4H-SiC, substitutional boron on the silicon site neighboring substitutional fluorine on the carbon site (BSi–FC), 4H polytype, charge +1, spin 1/2, on the hexagonal site of Si and the quasi-cubic site of C, about C1 symmetry, nucleus: Si with 4 C at 1.89 to 1.92 Å, 3.11 Å from the atom with the most spin | PBEsol on HSE06 geometries (remark: this charge is never the stable one; the isotropic part lacks core polarization) | isotropic part of the ²⁹Si hyperfine tensor -109 MHz | b(²⁹Si) (A∥ = a + 2b) -0.89 MHz
amorphous In-Ga-Zn-O (In:Ga:Zn = 5:1:3), Zn atom (neighbours O at 1.96, 1.97 and 2.01 Å; H at 1.66 Å; nearest metal Zn at 2.75 Å; 1.66 Å from the defect) at an O vacancy holding one H (charge -1; as H on metal; the missing O was bonded to 2 In and 2 Zn; nearest metals Zn at 1.7 Å, Zn at 2.0 Å, In at 2.3 Å, In at 2.4 Å and Ga at 3.5 Å) | r²SCAN ΔSCF (remark: not checked against measurements; a learned potential made the glass; it may ionize in a larger cell; metals trap two of the electrons, and in HSE06 such forms are almost never as stable as charge +1; without the cell's charged background, about 0.2 eV higher per unit of positive charge) | ΔBE(Zn 2p) relative to the Zn mean in the defect-free film 0.69 eV
formation of cyclo[C(CH2CH3)(SiI)CHCHCHCH]* and I* from cyclo[C(CH2CH3)(SiI2)CHCHCHCH]* on the CoSi2(110) facet with Co/Si termination | optB88-vdW//rev-vdW-DF2 (remark: the same calculation in rev-vdW-DF2 missed its lab check; the top lies below the separated reactants or products) | activation energy (E_a) relative to the adsorbed reactant state -0.08 eV
AlNi3 (Pm-3m, cubic), nitrogen interstitial defect (N_{i}), most stable site, N next to 6 Ni, N taken from NH3 with release of H2 | DFT (r2SCAN) (remark: not checked against measurements; run without spin, though r2SCAN would give the crystal moments) | E_sol (no ZPE) 0.72 eV | E_sol (with ZPE) 0.32 eV
MgO (Fm-3m), B on Mg's site next to Ti on Mg's site, in its lowest form at each charge | hybrid DFT (HSE06) (remark: an unsure charge correction; not checked against measurements) | charge-state +3 relaxation volume, Fermi level pinned to the valence band edge 6.7 Å^3 | relaxation volume for q = +3, E_F at the CBM 37.7 Å^3
pristine Al(110) after an uptake of 6.7 O atoms nm⁻², recoil ejection of Al from the surface, kick along the outward normal to the Al atom, which has 7 Al-Al and 4 Al-O bonds to the surface and lies 1.75 Å below the highest atom, 0.90 nm² cell at 0 K, one trajectory after a recoil of 8.683 eV | r²SCAN molecular dynamics | vertical rise Δz of Al at 67.09 fs 3.56 Å | vertical rise Δz of Al at 84.18 fs 4.08 Å | vertical rise Δz of Al at 99.18 fs 4.50 Å
underdense amorphous InGaZnO4 of density 5.24 g/cm³, O atom (neighbours Ga at 1.88 Å (which has 4 O), Zn at 1.95 Å (4 O), In at 2.13 Å (6 O), Zn at 2.16 Å (4 O)), defect-free, quenched sample 7, 1 eV broadening, energy scale calibrated to ZnO's measured peak | r²SCAN with a full core hole (remark: such values missed their lab check; a learned potential made the glass) | oxygen K-edge XAS onset (0.25 Mb cross-section threshold) 532.15 eV | intensity-weighted mean energy of the O K-edge absorption (528–548 eV) 538.65 eV | O K-edge XAS peak position (1st of 2 peaks) 534.7 eV | energy of the 2nd of 2 maxima in the oxygen K-edge X-ray absorption spectrum 538.4 eV
Al3InAs4 (P-43m, cubic), substitutional carbon on the arsenic site (CAs), an ordered alloy | DD-RSH-CAM + a hydrogenic model with r²SCAN's band mass (remark: this method missed its lab check) | (1−/0) acceptor level above the valence band 0.09 eV | (1−/0) acceptor level below the conduction band 2.17 eV